transition-state theory on optB88-vdW//r2SCAN+rVV10 run on a-SiO2 (4.1 OH/nm²), bis(cyclopentadienyl)dihydridomolybdenum adsorbed on a full inhibitor layer of bis(dimethylamino)dimethylsilane (bound by SiMe2(NMe2)2 + H* → SiC4H12N* + C2H7N; 2.1 per nm²), 10 Pa gas pressure, 1.45 nm² cell (remark: not checked against measurements; one patch of a glass that a learned potential made; the slab has a lower form; with estimated vibrations) finished: base-10 logarithm of the equilibrium fractional coverage of the intact adsorbate at 250 °C, without reactions = -3.5
transition-state theory on optB88-vdW//r2SCAN+rVV10 run on a-Al2O3 (7.2 OH/nm²), tetrakis(dimethylamido)hafnium adsorbed on a full inhibitor layer of (dimethylamino)trimethylsilane (bound by SiMe3(NMe2) + H* → SiC3H9* + C2H7N; 2.7 per nm²), less one molecule per cell,, 10 Pa gas pressure, 1.11 nm² cell (remark: not checked against measurements; one patch of a glass that a learned potential made; the slab has a lower form; with estimated vibrations) finished: base-10 logarithm of the equilibrium fractional coverage of the intact adsorbate at 250 °C, without reactions = -2.8
transition-state theory on ωB97M-V//r2SCAN+rVV10 run on a-Si3N4 with an areal density of 4.3 per nm² for NH2 and 4.3 per nm² for NH, tris(cyclopentadienyl)lanthanum adsorbed, 10 Pa gas pressure, 1.16 nm² cell (remark: not checked against measurements; one patch of a glass that a learned potential made; the slab has a lower form) finished: base-10 logarithm of the equilibrium fractional coverage of the intact adsorbate at 250 °C, without reactions = -0.1
transition-state theory on rev-vdW-DF2//r2SCAN+rVV10 run on bare W(110), HfCl4 adsorbed on a full inhibitor layer of 2,2,6,6-tetramethyl-3,5-heptanedione (enol) (bound by Hthd → C11H19O2* + ½ H2; 1.3 per nm²), less one molecule per cell,, 1.48 nm² cell, gas at 10 Pa (remark: not checked against measurements; with estimated vibrations) finished: base-10 logarithm of the equilibrium fractional coverage of the intact adsorbate at 250 °C, without reactions = 0.0
transition-state theory on r2SCAN+rVV10 run on clean (0001) facet of Ru, tricarbonyl(1,3-cyclohexadiene)ruthenium adsorbed on a full inhibitor layer of acetylacetone (enol) (bound by Hacac → C5H7O2* + ½ H2; 2.5 per nm²), 10 Pa gas pressure, 1.57 nm² cell (remark: not checked against measurements; with estimated vibrations) finished: base-10 logarithm of the equilibrium fractional coverage of the intact adsorbate at 250 °C, without reactions = -7.4